PbPtO₃ (Cmcm) by a learned potential, which relaxed it where DFT didn't -> volume, as a learned potential alone relaxes it 12.81 Å³ per atom, formation energy, as a learned potential alone relaxes it -0.824 eV per atom, energy above rivals, as a learned potential alone relaxes it 23 meV per atom
LiAlCl₄ (Cmcm) by r²SCAN+rVV10 -> density 2.16 g/cm³, energy above competing phases 5 meV/atom, cohesive energy 3.72 eV/atom
In₂Zr(BO₃)₂ (R3̄) by r2SCAN -> electron effective mass 0.84 m_e
Ag₂Ga₂Se₃S (C2) by HSE06 -> volume 24 Å³/atom
NaInTe₂ (I4̄2d) by r2SCAN -> electronic permittivity by r2SCAN 5.73
MgH3SCl3 (Pm) by HSE06 -> calculated band gap 5.3 eV
Cr2(CN2)3 (R-3c) by PBEsol+U (remark: without LO-TO splitting) -> highest zone-center phonon 2164 cm-1
AuSbSe (Pca2₁) by r²SCAN+D4 -> density 8.49 g/cm³, energy above competing phases 33 meV/atom